Simulation summary

We ran HSE06 on an InV2(110) slab (I4/mmm) (8.9 Å thick film) (remark: doubtful: it includes the strain energy of another functional's geometry) and found that its γ_surf is 2.03 J/m².
We ran PET-MAD-S 1.6 (machine-learned potential) on a Mg2SSe(110) slab (I-42d) (12.3 Å thick film) and found that its γ_surf is 0.61 J/m².
When the (001) surface of Ir2Rh (I41/amd) (5.7 Å film) is calculated with PET-MAD-S 1.6 (machine-learned potential), the γ_surf is 2.78 J/m².
When the (010) surface of IrAl3 (Pnma) (11.5 Å film) is calculated with LDA (remark: doubtful: it includes the strain energy of another functional's geometry), the γ_surf is 1.79 J/m².